PBE gives Ga4Al3PAs6 [#160] (remark: doubtful: it includes the strain energy of another functional's geometry) a formation energy per atom of -0.42 eV atom⁻¹.
MACE-MPA-0 (machine-learned potential) gives RuGe2 [#225] a formation energy per atom of -0.05 eV atom⁻¹.
PBEsol predicts that CsErSe3S [Aem2] (remark: not the ground state) has a formation energy per atom of -1.17 eV atom⁻¹.
PBEsol gives TiO2-II a formation energy per atom of -3.15 eV atom⁻¹. Experiment gives TiO2 (phase not stated) a formation enthalpy of -939.7 kJ/mol (298.15 K).
PBEsol predicts that ordered AlAs0.75Sb0.25 [#25] has a formation energy per atom of -0.33 eV atom⁻¹.
PBEsol gives MnFeCo [P3m1] (remark: doubtful) a formation energy per atom of 0.06 eV atom⁻¹.
SCAN gives CoNi4Al2Si3 [Amm2] (remark: doubtful: it includes the strain energy of another functional's geometry) a formation energy per atom of -0.55 eV atom⁻¹.
PBEsol gives TaWN2 [P3m1] a formation energy per atom of -0.51 eV atom⁻¹.
r2SCAN gives ferroelectric LiTaO3 a formation energy per atom of -2.95 eV atom⁻¹. In the lab, LiTaO3 (R3c) shows a formation enthalpy of -1419.2 kJ/mol (hexagonal, 298 K).
MACE-MPA-0 (machine-learned potential) gives BaSn [Cmcm] a formation energy per atom of -0.71 eV atom⁻¹.
MACE-MPA-0 (machine-learned potential) gives Lu6TaNbO14 [C2/m] a formation energy per atom of -3.54 eV atom⁻¹.
PBEsol predicts that Sr3HfNb2O9 [Cmmm] has a formation energy per atom of -3.13 eV atom⁻¹.